Simulation summary

Compound  Symmetry  System  Method  Electrons' conductivity mass on HSE06's bands [mₑ]
ordered Mg0.5Cd0.5Se  Pna21  carriers: electrons  a thermal average over PBEsol's bands (fitted to HSE06's)  0.187